Relaxed structures from a DFT study of these cases:
- N on O's site with added H near the interface of amorphous HfO2 on amorphous In3GaZn2O8
- N on O's site near the interface of amorphous HfO2 on amorphous In3GaZn2O8

They can include metastable forms and reference structures, such as a clean host or a free molecule. Learned potentials proposed many of the starting structures, and made any amorphous part.

A periodic cell (Ga10HHf40In30NO159Zn20, charge +5, net moment 1 μB), relaxed in r2SCAN:
261
Lattice="11 0 0 0 11 0 0 0 26.6804" pbc="T T T"
O 4.317 5.758 0.34
In 1.72 9.296 0.293
O 5.082 0.005 0.511
O 3.472 8.287 0.745
Ga 0.845 4.11 0.75
O 10.518 5.423 0.901
In 9.641 1.852 0.965
Zn 5.065 1.893 1.05
O 0.393 7.826 1.146
O 6.971 5.325 1.435
Zn 6.907 7.428 1.428
O 7.427 9.651 1.477
O 8.858 7.36 1.597
In 9.637 9.412 1.817
O 0.566 2.647 1.905
O 0.732 10.245 1.946
In 1.879 0.998 2.049
O 1.934 5.05 2.034
In 4.858 9.534 1.996
In 3.664 6.511 2.142
Zn 7.236 0.424 2.243
In 8.869 5.285 2.306
O 3.57 2.214 2.382
Ga 0.736 6.482 2.408
O 9.251 0.425 2.489
O 6.384 2.268 2.517
Zn 5.914 4.124 2.473
O 9.13 3.226 2.745
O 5.393 7.629 2.775
O 3.166 10.466 2.985
Zn 3.017 3.803 3.34
O 2.122 7.339 3.327
O 4.591 5.027 3.51
O 5.843 10.72 3.546
O 10.529 5.883 3.67
In 1.596 9.266 3.735
Zn 4.357 0.952 3.759
Zn 7.772 2.392 3.907
In 10.967 3.484 3.945
O 10.309 9.113 3.911
O 0.747 1.362 4.222
O 7.909 5.657 4.212
In 10.041 0.17 4.52
In 5.814 6.59 4.645
In 9.282 7.393 4.666
O 8.086 0.692 4.944
O 1.851 3.853 4.905
O 7.321 8.082 4.974
In 6.718 9.964 5.314
O 3.661 1.586 5.406
O 7.067 3.082 5.603
O 9.79 3.656 5.659
O 3.911 6.927 5.741
Ga 8.102 4.652 5.789
O 1.954 9.261 5.793
In 1.642 1.587 6.139
In 2.629 5.316 6.196
O 6.311 5.442 6.321
O 4.804 9.838 6.324
O 10.824 0.181 6.52
O 10.005 8.011 6.524
Ga 3.491 8.527 6.511
Zn 5.446 3.562 6.62
Ga 4.346 0.575 6.78
In 7.691 1.475 6.904
Zn 0.388 9.289 6.912
O 7.514 10.415 7.218
O 3.836 4.169 7.42
O 8.817 5.424 7.377
O 5.644 1.652 7.495
O 1.033 5.537 7.482
In 10.511 4.039 7.682
O 2.817 0.624 7.792
Ga 9.243 7.145 7.893
O 0.881 2.421 7.959
O 9.101 2.316 8.13
Zn 6.635 6.042 8.073
O 3.112 8.253 8.345
In 10.454 0.641 8.556
O 7.625 7.663 8.696
O 6.532 4.153 8.842
O 0.639 9.775 8.857
Zn 1.327 6.489 9.082
In 7.103 9.846 9.127
O 10.396 7.021 9.317
In 2.731 10.145 9.259
Zn 2.21 2.208 9.369
In 4.53 4.507 9.362
Zn 5.407 1.347 9.479
O 9.189 10.031 9.745
O 4.925 10.408 9.706
O 7.283 1.064 9.818
In 8.058 3.205 9.788
O 5.445 6.489 9.777
O 9.917 4.328 9.887
O 4.105 2.611 10.049
O 2.896 5.563 10.176
Ga 10.659 8.785 10.218
In 3.712 7.522 10.264
O 10.528 1.251 10.536
O 2.401 0.556 10.708
O 1.447 7.71 10.675
In 7.198 7.185 10.767
Ga 9.794 5.918 10.944
O 1.683 3.066 11.159
O 6.658 9.116 11.213
In 8.673 0.512 11.285
O 9.283 7.733 11.353
In 10.664 3.062 11.697
O 7.997 5.509 11.729
Ga 5.124 10.125 11.661
Zn 0.858 0.385 11.836
O 8.551 2.665 11.781
O 3.628 8.925 11.782
In 3.518 1.935 12.001
In 2.185 4.879 12.015
O 0.136 9.593 11.991
O 0.003 5.239 12.209
O 5.393 0.94 12.294
N 5.449 5.17 12.684
In 1.621 8.23 12.736
O 5.084 6.285 12.752
O 3.741 3.773 13.066
Zn 7.89 3.964 13.069
In 9.443 8.835 13.113
O 8.431 10.629 13.124
O 10.867 1.469 13.198
H 7.831 6.736 13.215
O 2.547 0.867 13.575
O 2.297 6.34 13.577
O 5.256 9.957 13.666
O 7.736 7.489 13.856
O 1.193 3.76 14.047
O 10.774 7.51 13.961
Zn 5.959 8.262 14.043
O 6.6 2.932 14.093
Hf 6.133 0.859 14.327
Zn 3.394 10.274 14.321
O 9.295 4.505 14.376
Hf 0.096 5.553 14.376
Zn 9.482 0.683 14.529
Ga 2.906 3.906 14.746
O 2.3 8.715 14.745
Hf 1.041 1.504 14.882
O 0.141 10.662 15.307
O 7.796 0.496 15.425
O 4.15 5.01 15.541
Zn 8.46 6.729 15.54
Hf 3.105 6.932 15.509
O 4.89 1.95 15.635
O 4.965 7.782 15.601
O 10.312 2.215 15.742
Hf 5.9 3.811 15.802
O 1.524 5.694 15.993
O 2.319 2.717 16.114
O 7.099 5.397 16.075
O 5.573 10.567 16.11
O 10.048 5.903 16.242
O 2.623 10.984 16.156
Hf 9.259 3.81 16.389
O 7.49 2.781 16.588
Hf 1.139 9.588 16.689
O 7.591 7.814 16.965
Hf 4.21 0.706 17.097
Hf 5.777 8.815 17.19
O 2.389 7.838 17.28
Hf 7.781 0.926 17.397
O 10.66 8.216 17.403
O 10.982 4.05 17.663
Hf 0.547 6.362 17.724
O 9.372 10.614 17.726
Hf 1.842 3.345 17.957
O 5.637 4.288 18.074
Hf 6.98 5.889 18.101
O 8.517 4.641 18.179
O 9.219 2.016 18.349
O 5.952 1.188 18.39
O 5.199 7.312 18.39
Hf 8.92 8.728 18.421
O 4.325 9.94 18.376
O 1.183 10.585 18.441
O 7.093 9.867 18.509
O 3.415 2.023 18.554
O 2.092 5.149 18.754
O 0.911 2.018 19.123
Hf 10.42 0.508 19.284
O 8.124 7.082 19.431
Hf 3.504 8.127 19.427
Hf 5.246 2.904 19.534
Hf 9.902 3.655 19.512
O 10.578 5.892 19.507
O 1.441 7.705 19.749
O 9.919 9.402 20.044
Hf 2.444 0.709 20.088
Hf 5.865 10.617 20.063
O 6.884 2.697 20.491
O 3.568 6.546 20.65
O 4.51 1.065 20.654
O 8.614 4.564 20.723
Hf 1.437 5.769 20.701
O 2.67 9.736 20.707
O 9.805 1.921 20.755
O 4.991 8.997 20.837
O 0.612 0.164 21.012
O 0.428 3.97 20.991
O 4.345 3.776 21.102
Hf 9.19 6.405 21.135
Hf 0.658 9.062 21.23
O 7.303 10.707 21.344
O 2.289 1.95 21.679
O 0.033 6.986 21.878
Hf 0.288 2.136 22.137
Hf 7.478 3.613 22.139
O 7.989 7.688 22.09
Hf 4.332 5.561 22.3
O 6.351 5.311 22.352
O 2.189 5.646 22.558
Hf 3.857 9.165 22.627
Hf 4.139 2.176 22.679
Hf 8.2 9.599 22.68
O 1.934 8.573 22.814
O 10.206 9.423 22.814
O 4.205 0.063 23.082
O 8.767 5.363 23.075
O 6.174 2.398 23.237
O 8.907 2.645 23.306
O 4.777 7.426 23.259
O 3.995 4.059 23.617
O 0.599 0.696 23.734
O 0.447 3.281 23.812
Hf 7.215 6.666 23.832
Hf 1.314 6.895 23.877
O 7.259 8.719 24.254
O 8.616 10.974 24.255
O 3.209 1.845 24.541
Hf 9.731 4.219 24.564
Hf 7.508 1.735 24.722
Hf 10.496 10.27 24.726
O 3.716 9.228 24.846
O 6.123 0.227 24.921
O 10.887 5.937 24.904
O 5.707 5.817 24.981
O 2.793 6.323 25.038
Hf 4.121 0.141 25.279
Hf 1.179 1.909 25.296
O 0.584 8.524 25.256
O 8.024 3.563 25.484
O 8.366 6.342 25.496
Hf 3.864 4.33 25.61
Hf 4.452 7.416 25.643
Hf 7.268 9.92 26.095
O 10.852 0.578 26.222
O 10.592 3.14 26.189
O 9.279 9.184 26.222
O 5.306 3.146 26.306
O 2.169 3.533 26.283
Zn 6.747 4.736 26.307
Hf 10.008 7.15 26.372
O 2.393 0.349 26.517
O 6.05 8.292 26.534
O 7.923 0.995 26.661

A periodic cell (Ga10HHf40In30NO159Zn20, charge +5, net moment 1 μB), relaxed in r2SCAN:
261
Lattice="11 0 0 0 11 0 0 0 26.6804" pbc="T T T"
O 4.307 5.763 0.342
In 1.716 9.296 0.297
O 5.085 0.001 0.507
Ga 0.835 4.113 0.749
O 3.468 8.287 0.742
O 10.502 5.417 0.892
In 9.63 1.851 0.971
Zn 5.072 1.886 1.054
O 0.391 7.819 1.14
O 6.971 5.319 1.434
Zn 6.903 7.423 1.432
O 7.422 9.659 1.481
O 8.852 7.359 1.595
In 9.63 9.407 1.819
O 0.556 2.647 1.899
O 0.719 10.24 1.94
O 1.927 5.052 2.027
In 4.856 9.528 1.995
In 1.864 0.995 2.053
In 3.661 6.509 2.149
Zn 7.234 0.419 2.281
In 8.866 5.28 2.312
O 3.563 2.205 2.371
Ga 0.734 6.483 2.408
O 9.242 0.42 2.489
O 6.378 2.261 2.535
Zn 5.915 4.118 2.473
O 9.12 3.22 2.751
O 5.39 7.623 2.771
O 3.155 10.456 2.969
Zn 3.018 3.797 3.326
O 2.118 7.343 3.322
O 4.591 5.021 3.503
O 5.829 10.71 3.551
Zn 4.347 0.945 3.747
O 10.525 5.884 3.662
In 1.587 9.267 3.736
Zn 7.76 2.408 3.938
In 10.967 3.477 3.941
O 10.307 9.109 3.912
O 0.731 1.346 4.205
O 7.911 5.642 4.224
In 10.017 0.165 4.518
In 5.822 6.581 4.646
In 9.277 7.387 4.663
O 1.854 3.841 4.885
O 7.321 8.089 4.927
O 8.069 0.695 4.956
In 6.71 9.958 5.319
O 3.618 1.527 5.392
O 7.087 3.088 5.645
O 9.808 3.672 5.657
O 3.91 6.907 5.71
Ga 8.113 4.657 5.821
O 1.946 9.246 5.794
In 1.624 1.541 6.127
In 2.646 5.288 6.179
O 6.33 5.476 6.345
O 4.797 9.803 6.326
O 10.813 0.16 6.504
O 9.979 7.988 6.53
Ga 3.484 8.494 6.497
Zn 5.501 3.577 6.708
Ga 4.327 0.541 6.767
In 7.683 1.457 6.946
Zn 0.366 9.263 6.899
O 7.519 10.385 7.215
O 3.836 4.154 7.424
O 8.825 5.393 7.425
O 5.626 1.61 7.47
O 1.062 5.54 7.465
In 10.555 4.025 7.666
O 2.813 0.591 7.801
O 0.895 2.386 7.94
Ga 9.23 7.127 7.912
O 9.105 2.322 8.137
Zn 6.619 6.033 8.124
O 3.109 8.186 8.331
In 10.442 0.63 8.538
O 7.623 7.629 8.74
O 6.481 4.089 8.766
O 0.625 9.758 8.83
Zn 1.378 6.531 9.042
In 7.107 9.798 9.118
In 2.707 10.088 9.239
Zn 2.234 2.153 9.338
O 10.436 7.017 9.304
In 4.498 4.481 9.375
Zn 5.418 1.307 9.454
O 9.191 10 9.726
O 4.895 10.361 9.716
O 7.289 1.056 9.756
In 8.076 3.313 9.791
O 10.065 4.264 9.827
O 5.458 6.435 9.857
O 4.114 2.562 10.038
O 2.888 5.559 10.209
Ga 10.647 8.78 10.216
In 3.738 7.514 10.277
O 10.541 1.198 10.522
O 1.503 7.79 10.636
O 2.393 0.473 10.719
Ga 9.854 5.869 10.859
In 7.225 7.162 10.872
O 1.732 3.016 11.147
In 8.643 0.503 11.238
O 6.713 9.15 11.192
O 8.03 5.269 11.322
O 9.29 7.644 11.36
In 10.701 3.029 11.612
Ga 5.156 10.094 11.659
Zn 0.83 0.328 11.826
O 8.577 2.638 11.759
O 3.723 8.838 11.872
In 3.504 1.845 11.974
O 0.087 9.554 12.003
In 2.241 4.808 12.051
O 0.026 5.202 12.184
O 5.437 0.923 12.292
In 1.604 8.191 12.725
N 5.73 6.749 12.84
Zn 8.008 4.062 12.957
O 3.845 3.642 13.064
In 9.369 8.774 13.113
O 8.417 10.657 13.084
O 10.893 1.485 13.171
O 5.576 5.658 13.165
H 5.629 3.359 13.404
O 2.403 6.331 13.544
O 2.544 0.839 13.586
O 5.231 10.011 13.742
O 6.451 3.189 13.928
O 10.833 7.473 13.904
O 1.265 3.778 14.024
O 7.795 7.74 14.013
Zn 6.078 8.403 14.207
Hf 6.158 0.776 14.323
Hf 0.095 5.548 14.349
Zn 3.353 10.24 14.324
Zn 9.524 0.663 14.438
O 9.275 4.519 14.351
Ga 2.989 3.83 14.709
O 2.253 8.694 14.753
Hf 1.039 1.536 14.852
O 0.183 10.707 15.324
O 7.859 0.556 15.361
Zn 8.424 6.731 15.461
Hf 3.094 6.938 15.505
O 4.952 1.958 15.584
O 4.119 4.998 15.579
O 10.341 2.27 15.715
O 4.925 7.844 15.662
Hf 5.845 3.886 16.036
O 1.497 5.726 15.977
O 2.362 2.685 16.102
O 7.056 5.433 16.106
O 10.017 5.911 16.217
O 5.724 10.616 16.176
O 2.72 10.901 16.186
Hf 9.258 3.83 16.368
O 7.493 2.783 16.464
Hf 1.159 9.593 16.688
Hf 4.255 0.734 17.084
O 7.578 7.775 17.055
Hf 5.779 8.816 17.242
O 2.391 7.836 17.304
Hf 7.777 0.911 17.351
O 10.666 8.224 17.402
O 10.977 4.069 17.652
Hf 0.528 6.363 17.704
O 9.368 10.619 17.696
Hf 1.834 3.35 17.93
O 5.63 4.291 18.082
O 8.504 4.642 18.166
Hf 7.021 5.962 18.158
O 9.188 2.027 18.317
O 5.973 1.225 18.387
O 5.219 7.309 18.447
Hf 8.936 8.742 18.424
O 4.353 9.956 18.386
O 1.185 10.607 18.434
O 3.421 2.03 18.535
O 7.115 9.886 18.545
O 2.088 5.143 18.746
O 0.905 2.038 19.107
Hf 10.413 0.522 19.265
Hf 3.491 8.139 19.437
Hf 9.891 3.664 19.5
O 10.576 5.893 19.508
O 8.156 7.101 19.474
Hf 5.23 2.896 19.574
O 1.435 7.717 19.768
O 9.925 9.441 20.037
Hf 2.436 0.722 20.077
Hf 5.875 10.633 20.077
O 6.874 2.701 20.506
O 4.508 1.085 20.65
O 9.798 1.928 20.729
O 8.594 4.567 20.71
Hf 1.436 5.772 20.694
O 3.562 6.557 20.654
O 2.668 9.754 20.703
O 4.992 9.018 20.848
O 0.608 0.183 20.999
O 0.405 3.979 20.998
O 4.33 3.791 21.112
Hf 9.205 6.393 21.167
Hf 0.656 9.08 21.235
O 7.294 10.723 21.375
O 2.281 1.961 21.674
O 0.039 6.992 21.887
Hf 0.274 2.143 22.132
O 7.999 7.686 22.104
Hf 7.478 3.623 22.151
Hf 4.323 5.577 22.315
O 6.344 5.317 22.358
O 2.182 5.649 22.554
Hf 3.858 9.176 22.634
Hf 4.126 2.187 22.692
Hf 8.197 9.599 22.69
O 1.936 8.584 22.813
O 10.206 9.429 22.812
O 4.196 0.078 23.083
O 8.764 5.356 23.072
O 6.168 2.405 23.236
O 8.917 2.642 23.294
O 4.779 7.435 23.261
O 3.991 4.068 23.625
O 0.593 0.7 23.732
O 0.448 3.283 23.81
Hf 7.207 6.672 23.84
Hf 1.31 6.902 23.874
O 7.249 8.723 24.259
O 8.616 10.974 24.257
O 3.205 1.854 24.549
Hf 9.735 4.217 24.567
Hf 7.509 1.731 24.715
Hf 10.495 10.272 24.73
O 3.72 9.235 24.846
O 6.12 0.231 24.917
O 10.883 5.94 24.899
O 5.7 5.821 24.985
O 2.794 6.328 25.03
Hf 4.117 0.146 25.283
Hf 1.172 1.91 25.296
O 0.582 8.526 25.254
O 8.01 3.569 25.459
O 8.362 6.343 25.491
Hf 3.856 4.334 25.618
Hf 4.448 7.421 25.651
Hf 7.26 9.927 26.104
O 10.848 0.579 26.223
O 10.579 3.135 26.186
O 9.273 9.185 26.222
O 5.296 3.152 26.319
O 2.155 3.539 26.279
Zn 6.741 4.732 26.307
Hf 10.003 7.15 26.372
O 2.388 0.348 26.515
O 6.049 8.293 26.539
O 7.92 1.004 26.652

A periodic cell (Ga10HHf40In30NO159Zn20, charge +5, net moment 1 μB), relaxed in r2SCAN:
261
Lattice="11 0 0 0 11 0 0 0 26.6804" pbc="T T T"
O 4.324 5.759 0.34
In 1.724 9.294 0.297
O 5.088 0.003 0.51
Ga 0.845 4.111 0.75
O 3.48 8.288 0.74
O 10.51 5.418 0.896
In 9.639 1.852 0.972
Zn 5.075 1.891 1.054
O 0.401 7.819 1.142
O 6.976 5.324 1.436
Zn 6.911 7.428 1.431
O 7.424 9.658 1.48
O 8.861 7.363 1.599
In 9.635 9.415 1.817
O 0.567 2.647 1.907
O 0.725 10.241 1.94
O 1.937 5.057 2.021
In 4.86 9.534 2
In 1.873 0.993 2.053
In 3.665 6.513 2.141
Zn 7.235 0.421 2.271
In 8.872 5.282 2.311
O 3.571 2.204 2.377
Ga 0.739 6.482 2.411
O 9.245 0.425 2.497
O 6.386 2.268 2.526
Zn 5.92 4.125 2.478
O 9.127 3.222 2.752
O 5.393 7.628 2.772
O 3.158 10.456 2.979
Zn 3.018 3.801 3.32
O 2.124 7.344 3.326
O 4.59 5.028 3.505
O 5.833 10.717 3.558
O 10.526 5.887 3.666
In 1.585 9.266 3.741
Zn 4.344 0.945 3.761
Zn 7.766 2.4 3.929
O 10.306 9.114 3.911
In 10.964 3.471 3.95
O 0.727 1.343 4.227
O 7.907 5.653 4.219
In 10.016 0.162 4.534
In 5.81 6.594 4.648
In 9.273 7.394 4.655
O 1.85 3.85 4.873
O 8.069 0.697 4.964
O 7.315 8.092 4.951
In 6.707 9.964 5.332
O 3.615 1.534 5.404
O 7.069 3.089 5.626
O 9.788 3.662 5.66
O 3.899 6.923 5.729
Ga 8.098 4.658 5.807
O 1.928 9.259 5.804
In 1.616 1.531 6.152
In 2.623 5.302 6.166
O 6.306 5.466 6.332
O 4.791 9.808 6.339
O 10.794 0.169 6.537
O 9.965 8.014 6.522
Ga 3.465 8.51 6.51
Zn 5.465 3.575 6.661
Ga 4.322 0.547 6.78
In 7.676 1.478 6.941
Zn 0.357 9.278 6.929
O 7.506 10.41 7.233
O 3.816 4.156 7.403
O 8.796 5.402 7.413
O 1.012 5.553 7.418
O 5.618 1.632 7.476
In 10.531 4.024 7.67
O 2.804 0.586 7.806
Ga 9.195 7.144 7.883
O 0.881 2.391 7.962
Zn 6.624 6.018 8.109
O 9.085 2.332 8.155
O 3.061 8.213 8.344
In 10.42 0.643 8.576
O 7.586 7.646 8.714
O 6.474 4.11 8.783
O 0.598 9.767 8.874
Zn 1.306 6.515 9.016
In 7.083 9.832 9.136
In 4.483 4.488 9.35
O 10.383 7.031 9.282
In 2.699 10.109 9.268
Zn 2.195 2.176 9.38
Zn 5.403 1.349 9.456
O 4.902 10.403 9.707
O 7.265 1.096 9.805
In 8.072 3.333 9.815
O 10.072 4.269 9.836
O 9.148 10.03 9.783
O 5.418 6.456 9.879
O 4.095 2.588 10.068
O 2.805 5.535 10.106
Ga 10.607 8.784 10.245
In 3.65 7.479 10.267
O 10.507 1.224 10.564
O 2.362 0.519 10.711
O 1.389 7.713 10.689
Ga 9.867 5.888 10.845
In 7.235 7.169 10.831
O 1.703 3.019 11.196
O 6.652 9.097 11.194
In 8.613 0.557 11.294
O 8.034 5.309 11.277
O 9.289 7.669 11.367
Ga 5.101 10.055 11.633
In 10.675 3.039 11.694
O 8.55 2.695 11.806
O 3.578 8.911 11.753
Zn 0.822 0.344 11.853
In 3.504 1.848 12.001
In 2.212 4.845 12.002
O 0.023 9.591 12.041
O 0.011 5.214 12.194
N 4.888 5.564 12.185
O 5.39 0.855 12.364
In 1.535 8.201 12.749
Zn 8.01 4.208 12.955
O 5.46 6.169 12.999
O 3.799 3.671 13.067
In 9.312 8.804 13.132
O 8.225 10.72 13.146
O 10.84 1.446 13.221
H 5.58 3.609 13.389
O 2.509 0.791 13.555
O 2.314 6.299 13.568
O 5.214 9.787 13.654
O 6.412 3.645 13.911
O 10.795 7.496 13.931
O 7.801 7.682 13.98
O 1.222 3.729 14.061
Zn 6.044 8.166 14.171
Hf 6.226 0.461 14.298
Zn 3.362 10.216 14.304
O 9.329 4.503 14.356
Hf 0.117 5.563 14.359
Zn 9.495 0.661 14.544
Ga 2.942 3.869 14.719
O 2.272 8.677 14.749
Hf 1.05 1.498 14.878
O 0.16 10.665 15.331
O 7.861 0.365 15.509
O 5.104 1.885 15.483
Zn 8.457 6.745 15.47
Hf 3.096 6.917 15.512
O 4.14 4.985 15.559
O 4.944 7.737 15.673
O 10.354 2.222 15.764
Hf 5.894 3.875 15.948
O 1.531 5.67 16.002
O 5.545 10.475 16.042
O 2.442 2.649 16.099
O 7.121 5.417 16.13
O 10.052 5.919 16.226
O 2.668 10.946 16.155
O 7.553 2.761 16.408
Hf 9.293 3.833 16.37
Hf 1.162 9.585 16.702
Hf 4.258 0.772 16.991
O 7.594 7.774 17.053
Hf 5.783 8.789 17.228
O 2.389 7.822 17.291
Hf 7.83 0.951 17.416
O 10.675 8.22 17.417
O 0.012 4.064 17.654
Hf 0.55 6.358 17.716
O 9.41 10.63 17.753
Hf 1.869 3.349 17.924
O 5.664 4.283 18.072
O 8.542 4.626 18.172
Hf 7.044 5.927 18.15
O 5.969 1.22 18.318
O 9.239 2.046 18.352
O 5.223 7.305 18.445
Hf 8.944 8.745 18.428
O 4.36 9.962 18.367
O 1.215 10.595 18.448
O 3.448 2.02 18.517
O 7.119 9.904 18.491
O 2.12 5.132 18.756
O 0.944 2.037 19.108
Hf 10.452 0.521 19.295
Hf 3.515 8.139 19.438
Hf 5.25 2.896 19.547
Hf 9.938 3.671 19.514
O 10.606 5.883 19.514
O 8.179 7.094 19.471
O 1.458 7.711 19.764
Hf 5.878 10.62 20.044
Hf 2.475 0.707 20.056
O 9.945 9.421 20.054
O 6.899 2.682 20.479
O 4.537 1.075 20.632
O 8.625 4.564 20.713
Hf 1.466 5.771 20.7
O 3.584 6.557 20.659
O 2.696 9.743 20.708
O 9.839 1.931 20.755
O 5.014 9.009 20.838
O 0.647 0.174 21.008
O 0.448 3.978 21.008
O 4.365 3.786 21.101
Hf 9.223 6.397 21.167
Hf 0.678 9.072 21.237
O 7.318 10.7 21.328
O 2.32 1.953 21.657
O 0.061 6.988 21.89
Hf 0.327 2.14 22.135
Hf 7.493 3.611 22.132
O 8.015 7.687 22.102
Hf 4.349 5.57 22.311
O 6.369 5.31 22.35
O 2.208 5.647 22.561
Hf 3.878 9.171 22.631
Hf 4.15 2.18 22.685
Hf 8.214 9.604 22.676
O 1.957 8.579 22.817
O 10.222 9.428 22.814
O 4.218 0.072 23.078
O 8.781 5.36 23.074
O 6.186 2.399 23.227
O 8.911 2.65 23.306
O 4.804 7.431 23.259
O 4.008 4.06 23.619
O 0.617 0.695 23.736
O 0.459 3.278 23.815
Hf 7.222 6.673 23.835
Hf 1.324 6.899 23.876
O 7.266 8.727 24.25
O 8.627 10.979 24.249
O 3.219 1.849 24.542
Hf 9.742 4.217 24.568
Hf 7.518 1.738 24.721
Hf 10.504 10.273 24.727
O 3.737 9.232 24.842
O 6.131 0.233 24.92
O 10.897 5.938 24.903
O 5.713 5.815 24.979
O 2.808 6.325 25.033
Hf 4.129 0.144 25.281
Hf 1.186 1.907 25.302
O 0.591 8.525 25.255
O 8.032 3.565 25.486
O 8.373 6.346 25.492
Hf 3.869 4.331 25.613
Hf 4.463 7.417 25.646
Hf 7.273 9.925 26.097
O 10.857 0.579 26.225
O 10.597 3.135 26.191
O 9.284 9.187 26.223
O 5.31 3.146 26.309
O 2.173 3.535 26.285
Zn 6.752 4.735 26.308
Hf 10.015 7.15 26.373
O 2.398 0.347 26.515
O 6.065 8.288 26.53
O 7.932 0.996 26.654
